DFT results

Ag₈CuCo [Cmmm] was studied in PBEsol (remark: not the ground state), where its lowest Γ-point phonon frequency excluding acoustic modes (imaginary reported as negative) equals 74.30 cm-1.

half-Heusler IrNbGe [F4̄3m] (-1.5% strain applied along the [111] axis) was studied in TM, where its E_strain equals 0.285 meV atom⁻¹ and its σ_uniaxial (tensile > 0) equals -3.333 GPa.

Within PET-MAD-S 1.6 (machine-learned potential), MgSnPAs [I212121] is found to have a lowest Γ-point phonon frequency excluding acoustic modes (imaginary reported as negative) of 77.25 cm-1.

Within HSE06, In₂SbSe [P4/mmm] (remark: doubtful) is found to have a Fermi velocity averaged over the Fermi surface of 10.06 10⁵ m/s.

Within evGW0@PBEsol, Cs2ZnTiTe4 [I-42m] is found to have a computed lowest direct band-gap energy E_dir of 3.164 eV.

InGd₂CaS [P4/mmm] was studied in HSE06 (remark: not the ground state), where its lowest Γ-point phonon frequency excluding acoustic modes (imaginary reported as negative) equals 41.50 cm-1.

Within r2SCAN, β-Ga₂Se₃ (biaxially strained by +4.5% in the (010) plane, cell otherwise fixed) is found to have a static dielectric constant of 11.

Within HSE03, PdTi₅ [Cmmm] is found to have a lowest Γ-point phonon frequency excluding acoustic modes (imaginary reported as negative) of 29.25 cm-1.